formula  symmetry  case  theory  mean atomic volume [Å^3/atom]
ordered Zr0.25Ti0.75O2  P2/m  under biaxial strain of +1.5% in the (100) plane  DFT-PBE  11.4
ordered Ga0.5Al1.5O3  R3  under biaxial strain of +1.5% in the (0001) plane  DFT (r2SCAN)  9.0